[r2SCAN on HSE06 geometries] monoclinic ZrO2 (space group P2_1/c), complex of a nitrogen atom occupying an oxygen lattice site and fluorine at an interstitial site, charge -1, spin 1/2, on the O site with 3 Zr at a mean 2.09 Å, about C1 symmetry, nucleus: Zr with 6 O at 2.07 to 2.35 Å, 1 N at 2.13 Å and 1 F at 2.54 Å, 2.13 Å from the atom with the most spin (remark: this charge is never the stable one): ⁹¹Zr nuclear quadrupole coupling constant (NQCC) = -49.0 MHz, local spin population from Voronoi analysis = -0.004 electrons